Relaxed structures from a DFT study of these cases:
- N on O's site with added H near the interface of amorphous HfO2 on amorphous In3GaZn2O8
- N on O's site near the interface of amorphous HfO2 on amorphous In3GaZn2O8

They can include metastable forms and reference structures, such as a clean host or a free molecule. Learned potentials proposed many of the starting structures, and made any amorphous part.

A periodic cell (Ga10HHf40In30NO159Zn20, charge +3, net moment 1 μB), relaxed in r2SCAN:
261
Lattice="11 0 0 0 11 0 0 0 26.6804" pbc="T T T"
In 1.706 9.236 0.241
O 4.343 5.805 0.335
O 5.07 10.94 0.467
Ga 0.812 4.066 0.723
O 3.457 8.274 0.734
In 9.618 1.814 0.921
O 10.476 5.372 0.915
Zn 5 1.752 1.052
O 0.413 7.75 1.124
O 7.011 5.341 1.41
Zn 6.908 7.406 1.419
O 7.391 9.647 1.476
O 8.858 7.34 1.666
In 9.594 9.38 1.77
In 1.845 0.925 1.936
O 0.559 2.598 1.911
In 4.836 9.487 1.949
O 0.671 10.185 1.893
Zn 5.713 4.066 2.008
O 1.93 5.039 1.951
In 3.624 6.526 2.113
Zn 7.196 0.421 2.229
In 8.852 5.213 2.334
O 9.223 0.388 2.439
O 3.526 2.109 2.401
O 6.374 2.238 2.444
Ga 0.706 6.414 2.4
O 9.121 3.166 2.802
O 5.374 7.602 2.769
O 3.091 10.389 2.934
Zn 3.005 3.783 3.208
O 4.61 4.969 3.367
O 2.076 7.287 3.352
O 5.732 10.689 3.529
O 10.504 5.833 3.672
In 1.509 9.217 3.677
Zn 4.196 0.851 3.808
Zn 7.616 2.458 3.888
O 10.252 9.072 3.913
In 10.964 3.374 3.977
O 0.643 1.263 4.288
O 7.92 5.557 4.291
In 9.908 0.119 4.459
In 5.804 6.444 4.557
In 9.224 7.34 4.602
O 1.858 3.879 4.743
O 7.955 0.646 4.845
O 7.258 7.997 4.929
In 6.575 9.856 5.237
O 3.474 1.287 5.502
O 7.034 3.059 5.673
O 9.788 3.591 5.722
O 3.894 6.859 5.702
O 1.826 9.321 5.771
Ga 8.109 4.577 5.885
In 2.649 5.199 6.103
In 1.517 1.021 6.2
O 6.329 5.431 6.366
O 4.742 9.633 6.425
O 9.933 7.748 6.537
Ga 3.317 8.418 6.496
O 10.583 10.997 6.536
In 7.652 1.346 6.802
Zn 5.472 3.535 6.847
Ga 4.258 0.368 6.886
Zn 0.224 9.127 6.91
O 7.432 10.279 7.111
O 1.012 5.431 7.343
O 5.603 1.484 7.38
O 3.826 4.231 7.498
In 10.657 3.888 7.646
O 8.772 5.125 7.645
O 2.753 0.282 7.931
O 0.802 2.141 7.94
Zn 6.135 6.312 7.947
Ga 9.217 6.908 7.948
O 8.864 2.158 8.239
O 2.792 8.024 8.245
In 10.323 0.591 8.587
O 7.586 7.471 8.689
Zn 1.52 6.597 8.771
O 6.196 3.677 8.926
O 0.438 9.675 8.864
In 7.048 9.53 8.959
Zn 5.654 1.772 9.332
O 10.576 7.027 9.29
Zn 2.114 1.91 9.373
In 8.127 3.746 9.511
In 2.485 9.824 9.472
In 4.216 4.418 9.582
O 9.023 10.042 9.565
O 5.327 6.326 9.656
O 10.155 4.215 9.84
O 3.945 2.363 9.892
O 6.583 0.307 10.046
O 2.627 5.727 10.186
Ga 10.339 8.822 10.185
O 4.47 9.427 10.206
O 10.239 1.25 10.591
In 3.834 7.442 10.684
O 2.203 0.429 10.779
Ga 9.913 5.921 10.776
In 6.963 7.013 10.938
O 1.986 8.327 11.047
In 8.424 0.347 11.149
O 1.655 3.012 11.139
O 8.065 5.287 11.107
O 9.179 7.629 11.227
O 6.878 9.03 11.154
O 7.795 2.474 11.389
Ga 5.499 10.293 11.505
In 10.689 3.054 11.761
Zn 0.65 0.33 11.865
In 3.5 1.899 11.946
O 10.715 9.595 11.933
O 4.036 4.093 12.01
In 2.051 4.865 12.084
O 10.911 5.314 12.185
O 5.162 6.823 12.346
O 5.393 0.985 12.357
N 8.54 2.951 12.387
In 1.21 8.346 12.948
In 8.98 8.708 13.041
O 8.012 10.642 13.038
Zn 8.06 4.953 13.084
O 10.742 1.417 13.191
H 8.392 2.387 13.234
Ga 4.938 5.148 13.182
O 5.148 9.769 13.437
O 2.132 6.456 13.507
O 2.571 0.954 13.57
O 6.427 4.267 13.726
O 7.63 7.299 13.799
O 1.137 3.822 13.876
Zn 5.811 7.978 13.899
O 10.542 7.566 13.958
Hf 6.274 0.404 14.246
O 9.332 4.638 14.438
Hf 0.133 5.64 14.447
Zn 3.398 10.357 14.371
Hf 1.158 1.968 14.738
O 2.268 8.768 14.702
Zn 9.755 0.63 14.836
O 4.301 5.319 14.921
O 5.233 1.988 15.072
O 7.985 0.46 15.408
Hf 3.115 6.965 15.413
O 0.462 10.881 15.354
Zn 8.333 6.759 15.565
O 4.903 7.963 15.603
O 10.409 2.38 15.703
Hf 5.839 3.948 15.738
O 1.548 5.794 15.995
O 5.64 10.686 16.025
O 2.459 2.451 16.203
O 7.512 2.863 16.338
O 10.056 6.011 16.283
O 3.035 10.806 16.279
Hf 9.293 3.911 16.446
O 6.963 5.499 16.357
Hf 1.358 9.736 16.719
Hf 4.298 1.276 16.811
O 7.666 8.031 16.926
Hf 5.794 8.941 17.164
O 4.684 3.469 17.306
O 2.501 7.865 17.287
Hf 7.807 1.014 17.35
O 10.801 8.328 17.39
O 0.115 4.118 17.621
O 9.485 10.741 17.642
Hf 0.639 6.46 17.742
Hf 1.998 3.364 17.916
O 5.926 1.299 18.229
O 8.621 4.676 18.21
O 9.23 2.123 18.271
Hf 7.069 6.031 18.343
Hf 9.025 8.858 18.308
O 5.305 7.388 18.375
O 7.199 10.07 18.444
O 4.484 9.899 18.494
O 1.286 10.691 18.483
O 3.361 1.925 18.648
O 2.188 5.19 18.767
O 0.898 2.152 19.128
Hf 10.482 0.586 19.245
Hf 5.232 3.019 19.423
O 5.987 4.834 19.355
O 8.34 7.227 19.442
Hf 3.611 8.152 19.377
Hf 10.044 3.702 19.461
O 10.669 5.881 19.525
O 1.479 7.714 19.718
O 10.005 9.513 19.977
Hf 5.888 10.702 20.005
Hf 2.504 0.693 20.076
O 6.833 2.427 20.445
O 4.52 1.048 20.691
O 9.82 1.956 20.711
O 8.699 4.534 20.736
Hf 1.526 5.783 20.679
O 3.623 6.602 20.687
O 2.714 9.712 20.714
O 5.083 9.037 20.876
O 0.641 0.195 21.005
O 4.309 3.692 21.144
O 0.482 4 21.051
Hf 9.282 6.379 21.14
Hf 0.701 9.085 21.182
O 7.334 10.66 21.338
O 2.307 1.934 21.71
O 0.101 6.983 21.886
Hf 7.472 3.468 21.956
Hf 0.319 2.144 22.082
O 7.994 7.633 22.058
Hf 4.405 5.487 22.235
O 6.419 5.197 22.379
Hf 4.152 2.149 22.649
O 2.264 5.62 22.561
Hf 3.903 9.117 22.566
Hf 8.205 9.541 22.635
O 1.96 8.55 22.802
O 10.221 9.4 22.776
O 4.19 0.017 23.087
O 8.873 5.42 23.091
O 6.2 2.343 23.228
O 8.909 2.626 23.233
O 4.827 7.371 23.265
O 0.614 0.664 23.719
O 4.062 4.039 23.652
O 0.446 3.246 23.813
Hf 7.244 6.608 23.776
Hf 1.347 6.864 23.833
O 7.276 8.666 24.247
O 8.627 10.921 24.227
Hf 9.73 4.197 24.508
Hf 7.552 1.688 24.637
O 3.237 1.826 24.567
Hf 10.51 10.241 24.675
O 3.709 9.176 24.834
O 6.127 0.205 24.901
O 10.925 5.903 24.915
O 5.744 5.793 24.984
O 2.805 6.287 25.06
Hf 4.117 0.087 25.222
O 0.572 8.489 25.233
Hf 1.183 1.887 25.259
O 8.036 3.498 25.455
O 8.373 6.278 25.512
Hf 3.85 4.358 25.621
Hf 4.489 7.391 25.587
Hf 7.268 9.892 26.063
O 10.852 0.555 26.193
O 10.588 3.113 26.183
Zn 6.883 4.806 26.244
O 9.278 9.136 26.221
O 2.163 3.51 26.271
Hf 10.026 7.097 26.356
O 2.388 0.294 26.501
O 6.044 8.283 26.545
O 7.926 0.952 26.613
O 5.24 3.316 26.657

A periodic cell (Ga10HHf40In30NO159Zn20, charge +2), relaxed in r2SCAN:
261
Lattice="11 0 0 0 11 0 0 0 26.6804" pbc="T T T"
In 1.708 9.236 0.241
O 4.346 5.806 0.33
O 5.071 10.935 0.467
Ga 0.812 4.065 0.722
O 3.461 8.276 0.731
In 9.614 1.813 0.926
O 10.475 5.37 0.911
Zn 5.01 1.745 1.065
O 0.416 7.749 1.118
O 7.016 5.339 1.404
Zn 6.907 7.403 1.413
O 7.39 9.652 1.478
O 8.858 7.343 1.639
In 9.594 9.383 1.774
In 1.85 0.923 1.946
O 0.567 2.593 1.91
O 1.931 5.046 1.939
O 0.674 10.183 1.89
Zn 5.722 4.064 2.012
In 4.835 9.492 1.958
In 3.621 6.527 2.106
Zn 7.201 0.407 2.278
In 8.856 5.22 2.336
O 9.228 0.389 2.45
O 3.536 2.1 2.416
O 6.391 2.236 2.437
Ga 0.706 6.417 2.399
O 9.126 3.168 2.787
O 5.373 7.603 2.756
O 3.091 10.386 2.942
Zn 3.011 3.784 3.203
O 2.076 7.293 3.344
O 4.609 4.974 3.352
O 5.726 10.684 3.547
O 10.497 5.857 3.667
In 1.5 9.22 3.683
Zn 4.184 0.839 3.845
Zn 7.627 2.466 3.889
O 10.246 9.075 3.906
In 10.967 3.353 3.978
O 0.656 1.25 4.302
O 7.911 5.568 4.274
In 9.909 0.118 4.483
In 5.79 6.462 4.554
In 9.219 7.346 4.613
O 1.849 3.909 4.713
O 7.95 0.651 4.846
O 7.254 8.014 4.903
In 6.573 9.864 5.272
O 3.486 1.287 5.541
O 7.013 3.063 5.656
O 9.776 3.599 5.694
O 3.872 6.887 5.682
O 1.814 9.345 5.768
Ga 8.089 4.583 5.867
In 2.61 5.235 6.086
In 1.524 0.991 6.236
O 6.309 5.445 6.338
O 4.743 9.645 6.446
O 9.924 7.772 6.537
Ga 3.307 8.44 6.503
O 10.573 10.998 6.548
In 7.638 1.36 6.81
Zn 5.447 3.53 6.836
Ga 4.268 0.381 6.948
Zn 0.227 9.134 6.94
O 7.462 10.285 7.128
O 0.975 5.439 7.33
O 5.613 1.492 7.439
O 3.783 4.232 7.445
In 10.637 3.87 7.641
O 8.759 5.145 7.601
O 2.743 0.246 7.947
O 0.806 2.137 7.949
Zn 6.112 6.288 7.943
Ga 9.221 6.914 7.947
O 8.894 2.216 8.175
O 2.736 8.026 8.224
In 10.281 0.606 8.605
O 7.574 7.452 8.676
O 6.159 3.753 8.823
Zn 1.485 6.593 8.781
O 0.404 9.698 8.879
In 7.099 9.525 8.992
O 10.56 7.054 9.284
Zn 5.703 1.835 9.429
Zn 2.035 1.937 9.459
In 8.105 3.827 9.458
In 4.177 4.415 9.524
In 2.452 9.806 9.497
O 5.267 6.329 9.637
O 8.999 10.106 9.661
O 10.14 4.271 9.807
O 3.918 2.376 9.896
O 6.488 0.232 10.057
O 2.589 5.683 10.183
Ga 10.322 8.864 10.223
O 4.364 9.374 10.31
O 10.243 1.257 10.586
In 3.777 7.397 10.744
O 2.207 0.415 10.807
Ga 9.912 5.938 10.78
In 6.919 6.964 10.896
O 7.508 2.57 10.997
O 1.89 8.254 11.02
O 6.811 8.948 11.136
In 8.341 0.543 11.221
O 1.52 2.956 11.207
O 8.079 5.308 11.169
O 9.183 7.647 11.221
Ga 5.482 10.252 11.51
Zn 0.614 0.361 11.842
In 10.471 3.045 11.823
In 3.497 1.875 11.956
O 3.98 4.05 12.042
O 10.724 9.605 11.976
In 1.99 4.802 12.077
N 8.358 2.56 12.219
O 10.88 5.309 12.207
O 5.389 0.953 12.372
O 5.136 6.771 12.362
H 7.752 2.963 12.934
In 1.186 8.336 12.955
In 8.961 8.703 13.023
O 7.925 10.534 13.015
O 10.799 1.416 13.229
Ga 4.914 5.091 13.187
Zn 8.031 5.195 13.175
O 2.129 6.443 13.499
O 5.151 9.741 13.464
O 2.629 0.962 13.623
O 6.45 4.267 13.715
O 7.635 7.236 13.808
O 1.16 3.841 13.935
Zn 5.807 7.941 13.886
O 10.514 7.555 13.97
Hf 6.31 0.381 14.223
O 9.343 4.585 14.408
Hf 0.131 5.626 14.443
Zn 3.418 10.336 14.377
Hf 1.187 1.974 14.732
O 2.261 8.756 14.71
Zn 9.768 0.686 14.786
O 4.308 5.297 14.937
O 5.261 1.982 15.076
O 8.025 0.433 15.398
Hf 3.117 6.944 15.404
O 0.47 10.891 15.392
Zn 8.36 6.775 15.596
O 4.909 7.947 15.605
O 10.446 2.383 15.738
Hf 5.86 3.931 15.73
O 1.55 5.793 16.002
O 5.689 10.691 16.041
O 2.493 2.439 16.221
O 7.528 2.843 16.341
O 10.056 5.989 16.281
O 3.069 10.778 16.298
Hf 9.302 3.893 16.429
O 6.984 5.487 16.355
Hf 1.369 9.736 16.71
Hf 4.319 1.272 16.802
O 7.673 8.032 16.927
Hf 5.796 8.933 17.158
Hf 7.816 0.983 17.331
O 4.726 3.46 17.316
O 2.521 7.841 17.302
O 10.809 8.312 17.394
O 0.121 4.117 17.635
Hf 0.65 6.45 17.743
O 9.492 10.72 17.654
Hf 1.998 3.35 17.919
O 5.938 1.283 18.239
O 8.625 4.654 18.21
O 9.231 2.097 18.281
Hf 7.073 6.01 18.343
Hf 9.034 8.843 18.313
O 5.316 7.373 18.377
O 4.495 9.88 18.503
O 7.208 10.05 18.453
O 1.294 10.678 18.492
O 3.373 1.925 18.656
O 2.198 5.176 18.774
O 0.902 2.136 19.131
Hf 10.486 0.572 19.247
Hf 5.243 3.006 19.42
O 5.998 4.824 19.376
O 8.342 7.209 19.441
Hf 3.615 8.135 19.361
Hf 10.04 3.686 19.455
O 10.673 5.873 19.531
O 1.482 7.701 19.722
O 10.008 9.494 19.988
Hf 5.899 10.693 20.002
Hf 2.511 0.681 20.07
O 6.84 2.417 20.454
O 4.529 1.037 20.694
O 9.827 1.942 20.717
O 8.706 4.524 20.74
Hf 1.529 5.771 20.679
O 3.628 6.595 20.689
O 2.725 9.699 20.712
O 5.099 9.03 20.884
O 0.651 0.183 21.009
O 4.316 3.683 21.147
O 0.487 3.988 21.051
Hf 9.289 6.369 21.136
Hf 0.711 9.075 21.181
O 7.346 10.659 21.338
O 2.314 1.925 21.706
O 0.105 6.973 21.892
Hf 7.473 3.465 21.956
Hf 0.328 2.136 22.079
O 8.001 7.627 22.055
Hf 4.409 5.478 22.231
O 6.423 5.195 22.38
Hf 4.157 2.141 22.646
O 2.268 5.612 22.563
Hf 3.912 9.112 22.558
Hf 8.215 9.535 22.63
O 1.968 8.542 22.802
O 10.23 9.393 22.779
O 4.195 0.011 23.088
O 8.876 5.416 23.091
O 6.202 2.34 23.231
O 8.91 2.624 23.235
O 4.832 7.365 23.267
O 0.621 0.659 23.722
O 4.066 4.033 23.654
O 0.447 3.24 23.812
Hf 7.247 6.607 23.774
Hf 1.35 6.859 23.83
O 7.283 8.666 24.243
O 8.633 10.92 24.219
Hf 9.733 4.194 24.507
Hf 7.558 1.684 24.635
O 3.238 1.82 24.566
Hf 10.512 10.238 24.675
O 3.712 9.173 24.834
O 6.13 0.203 24.902
O 10.927 5.899 24.915
O 5.748 5.789 24.983
O 2.808 6.284 25.059
Hf 4.12 0.084 25.223
O 0.575 8.487 25.232
Hf 1.185 1.883 25.262
O 8.039 3.495 25.455
O 8.375 6.278 25.507
Hf 3.854 4.355 25.621
Hf 4.493 7.39 25.583
Hf 7.27 9.895 26.065
O 10.854 0.552 26.194
O 10.59 3.109 26.184
Zn 6.886 4.803 26.242
O 9.28 9.14 26.219
O 2.165 3.508 26.269
Hf 10.025 7.098 26.356
O 2.391 0.294 26.504
O 6.051 8.281 26.537
O 7.936 0.948 26.603
O 5.237 3.311 26.662

A periodic cell (Ga10HHf40In30NO159Zn20), relaxed in r2SCAN:
261
Lattice="11 0 0 0 11 0 0 0 26.6804" pbc="T T T"
O 4.351 5.728 0.329
In 1.728 9.245 0.267
O 5.071 0 0.511
Ga 0.842 4.075 0.744
O 3.476 8.25 0.724
In 9.632 1.828 0.946
O 10.514 5.39 0.917
Zn 5.062 1.87 1.058
O 0.399 7.784 1.135
O 7 5.286 1.426
Zn 6.903 7.376 1.414
O 7.416 9.644 1.474
O 8.85 7.331 1.587
In 9.609 9.381 1.788
O 0.571 2.609 1.913
O 0.695 10.215 1.902
In 1.874 0.957 1.976
O 1.94 5.042 1.988
In 4.871 9.494 1.954
In 3.654 6.495 2.106
Zn 7.212 0.409 2.26
In 8.877 5.26 2.334
O 3.562 2.169 2.388
Zn 5.904 4.111 2.443
Ga 0.726 6.443 2.408
O 9.224 0.403 2.474
O 6.405 2.263 2.501
O 9.134 3.198 2.77
O 5.387 7.595 2.756
O 3.13 10.407 2.91
Zn 3.01 3.788 3.305
O 2.11 7.33 3.292
O 4.588 5.008 3.47
O 5.793 10.697 3.544
O 10.508 5.891 3.677
In 1.54 9.245 3.689
Zn 4.263 0.867 3.775
Zn 7.733 2.429 3.943
O 10.256 9.078 3.879
In 10.962 3.401 4
O 7.888 5.628 4.236
O 0.666 1.297 4.251
In 9.947 0.119 4.499
In 5.76 6.58 4.661
In 9.234 7.372 4.673
O 1.835 3.924 4.804
O 8.002 0.681 4.936
O 7.275 8.095 4.895
In 6.643 9.943 5.348
O 3.452 1.375 5.399
O 7.02 3.114 5.639
O 9.752 3.602 5.688
O 3.829 6.902 5.662
O 1.836 9.281 5.741
Ga 8.067 4.662 5.853
In 1.506 1.254 6.216
In 2.589 5.27 6.213
O 4.717 9.705 6.277
O 6.303 5.517 6.369
O 10.648 0.072 6.506
O 9.876 7.976 6.545
Ga 3.338 8.455 6.508
Ga 4.199 0.41 6.771
In 7.622 1.469 6.894
Zn 5.482 3.619 6.855
Zn 0.314 9.193 6.957
O 5.533 1.56 7.324
O 7.406 10.41 7.268
O 8.808 5.358 7.421
O 0.991 5.563 7.449
O 3.802 4.23 7.489
In 10.541 4.02 7.698
O 2.716 0.338 7.841
O 0.804 2.3 7.918
Ga 9.137 7.092 7.941
O 8.931 2.255 8.235
Zn 6.387 6.071 8.186
O 2.831 8.096 8.246
In 10.296 0.583 8.551
O 6.336 4.07 8.786
O 7.532 7.586 8.753
O 0.473 9.764 8.838
Zn 1.45 6.737 8.965
Zn 5.164 1.202 9.205
In 7.003 9.685 9.161
O 10.41 7.065 9.275
Zn 2.034 1.985 9.413
In 4.309 4.477 9.54
In 2.611 9.813 9.479
O 4.872 10.306 9.598
O 10.07 4.309 9.772
O 5.278 6.426 9.823
O 9.03 10.108 9.769
O 3.947 2.469 9.868
In 7.976 3.426 9.872
O 6.969 1.065 10.065
O 2.644 5.662 10.223
Ga 10.513 8.822 10.264
O 10.634 1.192 10.474
O 2.386 0.463 10.727
O 1.347 8.044 10.689
Ga 9.811 5.943 10.789
H 6.477 1.166 10.933
In 7.005 7.063 11.047
In 3.757 7.221 11.072
O 1.649 2.982 11.222
O 8.028 5.307 11.195
O 6.572 9.066 11.175
O 9.178 7.711 11.324
In 8.779 0.572 11.371
In 10.594 3.049 11.587
Ga 5.093 10.107 11.601
O 3.494 9.146 11.685
N 8.517 2.64 11.764
Zn 0.873 0.383 11.884
In 3.579 1.956 11.929
O 4.064 4.093 12.091
In 2.03 4.822 12.111
O 10.816 9.721 12.068
O 5.443 0.895 12.207
O 10.903 5.316 12.185
O 5.357 6.788 12.541
In 1.376 8.372 12.782
Zn 8.082 4.058 12.951
In 9.152 8.774 13.134
O 8.059 10.618 13.06
O 10.849 1.445 13.171
O 2.568 6.599 13.219
Ga 4.985 5.127 13.27
O 2.63 1.005 13.557
O 5.217 9.877 13.682
O 6.412 4.165 13.827
O 10.739 7.55 13.906
O 1.22 3.943 13.959
O 7.716 7.651 14.043
Zn 5.876 8.061 13.987
Hf 6.405 0.422 14.226
Zn 3.39 10.38 14.349
O 9.202 4.645 14.443
Hf 10.988 5.621 14.383
Zn 9.819 0.707 14.717
Hf 1.192 2.052 14.682
O 2.252 8.785 14.697
O 4.31 5.303 15.01
O 5.231 1.94 15.087
O 8.108 0.467 15.404
Hf 3.149 6.997 15.352
O 0.514 10.954 15.416
Zn 8.283 6.688 15.556
O 10.446 2.442 15.663
O 4.911 7.989 15.678
Hf 5.828 3.913 15.778
O 1.5 5.925 15.849
O 2.478 2.38 16.223
O 5.89 10.772 16.179
O 10.018 5.98 16.283
O 3.148 10.726 16.302
O 7.498 2.827 16.389
Hf 9.277 3.883 16.437
O 6.939 5.471 16.407
Hf 1.392 9.739 16.679
Hf 4.362 1.22 16.842
O 7.664 7.959 17.039
Hf 5.834 8.943 17.205
Hf 7.807 0.937 17.33
O 2.538 7.832 17.311
O 4.656 3.422 17.352
O 10.831 8.307 17.385
O 0.157 4.118 17.599
Hf 0.66 6.428 17.669
O 9.499 10.696 17.662
Hf 2.043 3.321 17.911
O 8.64 4.657 18.227
O 5.957 1.287 18.314
O 9.26 2.088 18.256
Hf 9.061 8.818 18.329
Hf 7.087 6.031 18.363
O 5.33 7.396 18.436
O 4.513 9.906 18.535
O 7.246 10.04 18.53
O 1.315 10.672 18.487
O 3.378 1.88 18.675
O 2.204 5.184 18.729
O 0.912 2.141 19.126
Hf 10.504 0.569 19.233
Hf 5.249 3.004 19.441
Hf 10.068 3.684 19.437
O 5.994 4.822 19.364
Hf 3.609 8.15 19.351
O 10.693 5.874 19.514
O 8.366 7.203 19.494
O 1.492 7.72 19.745
O 10.027 9.493 20
Hf 5.925 10.709 20.044
Hf 2.521 0.668 20.086
O 6.841 2.437 20.502
Hf 1.541 5.78 20.643
O 4.535 1.044 20.73
O 9.841 1.943 20.712
O 8.734 4.505 20.744
O 3.637 6.593 20.659
O 2.74 9.7 20.734
O 5.119 9.053 20.928
O 0.657 0.184 21.011
O 0.504 3.993 21.045
O 4.29 3.692 21.135
Hf 9.308 6.354 21.143
Hf 0.717 9.076 21.192
O 7.36 10.68 21.395
O 2.314 1.924 21.715
O 0.112 6.981 21.893
Hf 7.5 3.479 21.991
Hf 0.334 2.143 22.08
O 8.038 7.617 22.095
Hf 4.411 5.494 22.206
O 6.423 5.2 22.384
O 2.275 5.639 22.539
Hf 4.16 2.15 22.647
Hf 3.923 9.13 22.584
Hf 8.218 9.53 22.666
O 1.974 8.562 22.825
O 10.232 9.402 22.801
O 4.198 0.03 23.115
O 8.869 5.375 23.093
O 6.199 2.358 23.254
O 8.906 2.61 23.279
O 4.815 7.361 23.279
O 4.045 4.054 23.619
O 0.616 0.668 23.729
O 0.449 3.248 23.815
Hf 7.267 6.588 23.802
Hf 1.359 6.866 23.824
O 7.279 8.65 24.268
O 8.623 10.919 24.261
Hf 9.738 4.199 24.537
O 3.223 1.839 24.559
Hf 7.53 1.705 24.68
Hf 10.517 10.246 24.693
O 6.139 0.187 24.921
O 10.939 5.905 24.908
O 3.754 9.193 24.859
O 5.766 5.785 24.999
O 2.809 6.296 25.055
O 0.591 8.499 25.246
Hf 4.131 0.114 25.255
Hf 1.184 1.891 25.269
O 8.063 3.504 25.499
O 8.405 6.272 25.503
Hf 3.87 4.305 25.589
Hf 4.491 7.372 25.587
Hf 7.285 9.886 26.073
O 10.848 0.567 26.204
O 10.611 3.123 26.197
O 9.294 9.146 26.221
O 5.311 3.137 26.334
O 2.181 3.503 26.287
Zn 6.772 4.682 26.298
Hf 10.037 7.107 26.353
O 2.388 0.304 26.504
O 7.929 0.959 26.648
O 6.043 8.284 26.559
